Simulation summary

With r2SCAN+rVV10, we obtain for (cyclopentadienyl)tris(dimethylamido)hafnium adsorbed on a full inhibitor layer of hexanethiol (bound by HexSH + OH* → C6H13S* + H2O; 4.2 per nm²) on amorphous HfO2 with 6.7 OH per nm² (1.19 nm² cell) (remark: one patch of a glass that a learned potential made) a nearest-neighbour distance from the molecule's Hf to inhibitor H of 3.26 angstrom, an elevation of the precursor's Hf above the highest non-hydrogen atom of the undisturbed layer of 1.8 angstrom and a net charge of the adsorbed molecule by Bader charge analysis of 0.02 e.
With r2SCAN+rVV10, we obtain for tetrakis(dimethylamido)hafnium adsorbed on a full inhibitor layer of butanethiol (bound by BuSH → C4H9S* + ½ H2; 5.9 per nm²), less one molecule per cell, on bare Mo(110) (1.54 nm² cell) a nearest-neighbour distance from the molecule's Hf to inhibitor H of 3.19 angstrom, an elevation of the precursor's Hf above the highest non-hydrogen atom of the undisturbed layer of 3.4 angstrom and a net charge of the adsorbed molecule by Bader charge analysis of 0.02 e.